## hexagonal FeCo3Ni3 [P63/m]
DFT (r2SCAN) results
lattice constant a: 6.563 Å
lattice constant c: 4.027 Å

## Zr7SnNb2C4N6 [P1], close pair
hybrid DFT (HSE06) results
remark: doubtful: it includes the strain energy of another functional's geometry
interaction energy of the pair (negative for attraction): -0.133 eV